DFT results

gaseous GeMe2I2⁺, doublet, rearranged, cation of: diiododimethylgermane by ωB97X-D3(BJ) -> shortest Ge-C distance 1.920 Å, shortest Ge-I distance 2.538 Å
gaseous GeMe3(O2CH)⁺, doublet, cation of: (formato)trimethylgermane by ωB97X-D3(BJ) -> shortest Ge-C distance (center to ligand) 1.913 Å, longest Ge-C distance (center to ligand) 2.480 Å, shortest Ge-O distance (center to ligand) 1.925 Å, longest Ge-O distance (center to ligand) 2.013 Å, smallest C-Ge-C angle 92 degrees, largest C-Ge-C angle 132 degrees
gaseous GeCpCl3⁺, doublet, cation of: trichloro(cyclopentadienyl)germane by ωB97X-D3(BJ) -> shortest Ge-C distance (center to ligand) 2.020 Å, longest Ge-C distance (center to ligand) 3.689 Å, Ge-Cl distance (center to ligand) 2.094 Å, smallest Cl-Ge-Cl angle 112 degrees, largest Cl-Ge-Cl angle 113 degrees, smallest Cl-Ge-Cp angle 83 degrees
gaseous GeMe3I⁻, doublet, in loosely held pieces, anion of: iodotrimethylgermane by ωB97X-D3(BJ) -> shortest Ge-C distance 1.960 Å, Ge-I distance 4.301 Å
gaseous GeMe3(NMe2) by PBE0-D3(BJ) -> shortest Ge-C distance (centre to ligand) 1.945 Å, longest Ge-C distance (centre to ligand) 1.956 Å, Ge-N distance (centre to ligand) 1.853 Å, intrinsic atomic orbital charge on the central Ge 1.11 e, Bader charge on the central Ge 1.75 e
gaseous GeMe3(Me-amd), name: (N,N'-dimethylacetamidinato)trimethylgermane by ωB97X-D3(BJ) -> shortest Ge-C distance (center to ligand) 1.945 Å, longest Ge-C distance (center to ligand) 1.960 Å, shortest Ge-N distance (center to ligand) 1.884 Å, longest Ge-N distance (center to ligand) 2.795 Å, smallest C-Ge-C angle 108 degrees, largest C-Ge-C angle 114 degrees
gaseous GeMe3(acac)⁺, doublet, in loosely held pieces, cation of: (acetylacetonato)trimethylgermane by ωB97X-D3(BJ) -> shortest Ge-C distance 1.914 Å, shortest Ge-O distance 1.839 Å
gaseous GeMe3(hfac), hfac: hexafluoroacetylacetonato by PBE0-D3(BJ) -> shortest Ge-C distance (centre to ligand) 1.926 Å, longest Ge-C distance (centre to ligand) 1.937 Å, shortest Ge-O distance (centre to ligand) 1.869 Å, longest Ge-O distance (centre to ligand) 3.015 Å, intrinsic atomic orbital charge on the central Ge 1.22 e, Bader charge on the central Ge 1.80 e
gaseous GeMe3(vinyl)⁺, doublet, cation of: trimethyl(vinyl)germane by ωB97X-D3(BJ) -> shortest Ge-C distance (center to ligand) 1.924 Å, longest Ge-C distance (center to ligand) 2.060 Å, smallest C-Ge-C angle 91 degrees, largest C-Ge-C angle 117 degrees
gaseous GeMe3(NSi2H6)⁺, doublet, cation of: (disilylamino)trimethylgermane by ωB97X-D3(BJ) -> shortest Ge-C distance (center to ligand) 1.929 Å, longest Ge-C distance (center to ligand) 1.935 Å, Ge-N distance 1.966 Å, smallest C-Ge-C angle 115 degrees, largest C-Ge-C angle 116 degrees, smallest C-Ge-N angle 102 degrees
gaseous GeCpCl3⁻, doublet, anion of: trichloro(cyclopentadienyl)germane by ωB97X-D3(BJ) -> shortest Ge-C distance (center to ligand) 2.025 Å, longest Ge-C distance (center to ligand) 3.734 Å, shortest Ge-Cl distance (center to ligand) 2.236 Å, longest Ge-Cl distance (center to ligand) 2.402 Å, smallest Cl-Ge-Cl angle 102 degrees, largest Cl-Ge-Cl angle 149 degrees
gaseous GeMe3(OAc)⁺, doublet, cation of: (acetato)trimethylgermane by ωB97X-D3(BJ) -> shortest Ge-C distance (center to ligand) 1.914 Å, longest Ge-C distance (center to ligand) 2.505 Å, shortest Ge-O distance (center to ligand) 1.910 Å, longest Ge-O distance (center to ligand) 1.981 Å, smallest C-Ge-C angle 91 degrees, largest C-Ge-C angle 130 degrees
gaseous Ge(allyl)2 by PBE0-D3(BJ) -> shortest Ge-C distance (centre to ligand) 2.054 Å, longest Ge-C distance (centre to ligand) 3.971 Å, intrinsic atomic orbital charge on the central Ge 0.42 e, Bader charge on the central Ge 0.79 e